compound, case, functional, remark, result
"SrTiO3 (perovskite, 8 f.u. cell, 4 Ca in place of Sr)", "one quasi-random cell, (001) film at 0% biaxial strain, space group Pm, pseudocubic axes a ≤ b, single domain at 0 K and fixed strain", GGA-PBEsol, "the same calculation in r2SCAN+rVV10 missed its lab check; the perovskite cell's tilts and polarity may come from its cation order; for one orientation of the dopants; the cell is polar, so this may be a frozen ferroelectric's response; omits the quantum motion that keeps real SrTiO3 non-polar", permittivity between fields of ±1 MV/cm (normal to the film) 146; polarization induced by 1 MV/cm (normal to the film) 12.86 μC/cm²; energy density stored at 1 MV/cm (normal to the film) 5.96 J/cm³
"(La, F) co-doped rutile TiO2 with 1 La replacing Ti and 1 F replacing O in 16 formula units", "clamped single-domain crystal at 0 K, lowest-energy atomic arrangement found, optimized at zero stress, space group Cm, referred to ideal rutile axes a ≤ b", LDA, "the same calculation in r2SCAN+rVV10 missed its lab check; the rutile cell is partly reconstructed; the rutile cell can't hold a distortion that may lower it; the cell is polar, so this may be a frozen ferroelectric's response; undoped rutile TiO2 comes out much too soft", "permittivity between fields of ±1 MV/cm (along b) 100; polarization induced by 1 MV/cm (along b, in the stiffer sense) 8.71 μC/cm²; energy density stored at 1 MV/cm (along b, in the stiffer sense) 4.10 J/cm³; polarization induced by 1 MV/cm (along b, in the softer sense) 8.85 μC/cm²; energy density stored at 1 MV/cm (along b, in the softer sense) 4.20 J/cm³"